Calculated properties

At the B3LYP level, hexagonal SnMoS₄ (P6̄m2, hexagonal) (-2% (0001) biaxial strain) shows a theoretical band gap of 1.25 eV.